Calculated properties

AuCuNiSr (Pm, No. 6) (1 + 1 superlattice) was studied in r²SCAN (remark: doubtful: the average over energy may be far from the value at the Fermi level itself, and can even change the other way), where its near-Fermi-level density of states (DOS, window half-width ≈ 0.4 eV) equals 0.525 states/eV per atom. A15 Cr3Pt was studied in OFR2, where its near-Fermi-level density of states (DOS, window half-width ≈ 0.4 eV) equals 1.387 states/eV per atom. CoFeTa2Zr2 (P4212, No. 90) (1 + 1 superlattice) was studied in MS0, where its near-Fermi-level density of states (DOS, window half-width ≈ 0.4 eV) equals 1.070 states/eV per atom. V3Mo3Sn2 (R-3) (2 + 2 superlattice) was studied in r²SCAN, where its near-Fermi-level density of states (DOS, window half-width ≈ 0.4 eV) equals 0.546 states/eV per atom. Within PBEsol, ordered Ba0.5Sr0.5Mg2CuIn (P4mm, No. 99) (2 + 2 superlattice) is found to have a near-Fermi-level density of states (DOS, window half-width ≈ 0.4 eV) of 0.660 states/eV per atom. AgIr2Mo2PtW2 (Pm, No. 6) (2 + 2 superlattice) was studied in r²SCAN, where its near-Fermi-level density of states (DOS, window half-width ≈ 0.4 eV) equals 0.550 states/eV per atom. Within WC, Sr2Pt4SnGeSi2 (P21/m) (2 + 2 superlattice) (remark: doubtful: the cells may differ in a second way, such as a distortion that only some of them made, so their differences needn't come from the stated change) is found to have a near-Fermi-level density of states (DOS, window half-width ≈ 0.4 eV) of 0.429 states/eV per atom. Within r²SCAN, NiPt2Zr3 (P21/m, No. 11) is found to have a near-Fermi-level density of states (DOS, window half-width ≈ 0.4 eV) of 0.687 states/eV per atom. AgCu6In (P-6m2, No. 187) was studied in TM (remark: doubtful: the k-mesh, or the interpolation on it, may be too coarse), where its near-Fermi-level density of states (DOS, window half-width ≈ 0.4 eV) equals 0.263 states/eV per atom. BCRu2 (P-6m2, No. 187) (3 + 3 superlattice) was studied in r²SCAN, where its near-Fermi-level density of states (DOS, window half-width ≈ 0.4 eV) equals 0.352 states/eV per atom. Within PBEsol, Zr2Si (I4/mcm) is found to have a near-Fermi-level density of states (DOS, window half-width ≈ 0.4 eV) of 0.599 states/eV per atom. Within vdW-DF, BiHfSb (P4/nmm, No. 129) (1 + 1 superlattice) is found to have a near-Fermi-level density of states (DOS, window half-width ≈ 0.4 eV) of 0.379 states/eV per atom, a modulus of rigidity (Hill average) of 25.98 GPa, a Hill-averaged Young's modulus of 69.34 GPa, a c11 of 103.3 GPa, a c13 of 39.56 GPa and a c33 of 122.8 GPa. Within r²SCAN, CoFeHf2Ni2Zr2 (Amm2, No. 38) (1 + 1 superlattice) is found to have a near-Fermi-level density of states (DOS, window half-width ≈ 0.4 eV) of 0.798 states/eV per atom. CoTaZr (Fmmm, No. 69) was studied in r²SCAN, where its near-Fermi-level density of states (DOS, window half-width ≈ 0.4 eV) equals 0.969 states/eV per atom. ordered CoVSe1.5S1.5 (P-1, No. 2) (2 + 2 superlattice) was studied in PBEsol, where its near-Fermi-level density of states (DOS, window half-width ≈ 0.4 eV) equals 0.600 states/eV per atom. Within HSE06, GePoTe (P21/m, No. 11) is found to have a near-Fermi-level density of states (DOS, window half-width ≈ 0.4 eV) of 0.305 states/eV per atom. Nb6GeSb (P-4m2) (2 + 2 superlattice) was studied in vdW-DF-cx, where its near-Fermi-level density of states (DOS, window half-width ≈ 0.4 eV) equals 0.959 states/eV per atom. Within vdW-DF-cx, AsNSc2 (R-3m, No. 166) is found to have a near-Fermi-level density of states (DOS, window half-width ≈ 0.4 eV) of 0.283 states/eV per atom. HfNiGe (P-6m2) was studied in LAK, where its near-Fermi-level density of states (DOS, window half-width ≈ 0.4 eV) equals 0.460 states/eV per atom. AuY2Zn (Pmma, No. 51) was studied in PBEsol, where its near-Fermi-level density of states (DOS, window half-width ≈ 0.4 eV) equals 0.762 states/eV per atom. Within PBEsol, TaNbMo6 (P4/mmm) (2 + 2 superlattice) is found to have a near-Fermi-level density of states (DOS, window half-width ≈ 0.4 eV) of 0.533 states/eV per atom. CGaLaScY (Pmm2, No. 25) (2 + 2 superlattice) was studied in PBEsol, where its near-Fermi-level density of states (DOS, window half-width ≈ 0.4 eV) equals 0.545 states/eV per atom. Within MGGAC, Hf2RhTi3 (R-3m, No. 166) is found to have a near-Fermi-level density of states (DOS, window half-width ≈ 0.4 eV) of 1.213 states/eV per atom. Within HSE06, BaCa2In2Zn2 (R-3m, No. 166) is found to have a near-Fermi-level density of states (DOS, window half-width ≈ 0.4 eV) of 0.340 states/eV per atom.